| crystal | space group | case | method | remark | result | experiment |
|---|---|---|---|---|---|---|
| eta2-AlCu | - | - | r2SCAN meta-GGA | - | formation enthalpy -0.24 eV/atom | formation enthalpy = -9.8 kcal/mol, or -0.212 eV/atom (298 K) |
| WZ AsGa | - | - | HSE06 hybrid DFT | - | calculated band gap Eg 1.35 eV | AsGa (phase not stated): band gap = 1.43 eV (near room temperature) |
| C4NiSc3 (112) surface | Immm | NSP calculation | r2SCAN meta-GGA | - | surface formation energy 1.57 J m⁻² | - |
| Y3ZnIn2 | P4/mmm | (103) surface | GGA-PBEsol | - | workfunction 3.66 eV | - |
| Fe4Ge4Ho3 | Immm | - | r2SCAN meta-GGA | 4f moments left out | frozen-geometry energy gain of ferromagnetic over antiparallel order -97.0 meV per magnetic atom; change in E_AFM − EFM per 1% volume expansion 0.43 meV per magnetic atom; ratio of local moment magnitudes in the ferromagnetic state to those in the antiferromagnetic state 1.05; excess volume ΔV/V of the FM configuration over the antiparallel configuration 0.14 % | - |
| Ni3PtSi4 (011) surface | P21/m | NSP calculation | r2SCAN meta-GGA | - | surface formation energy 1.75 J m⁻² | - |
| AlF4Rb | P4/mbm | - | HSE06 hybrid DFT | - | calculated band gap Eg 9.52 eV | - |
| BiO3Sc | R3c | - | HSE06 hybrid DFT | - | magnetic moment per atom 0.00 μB per atom | - |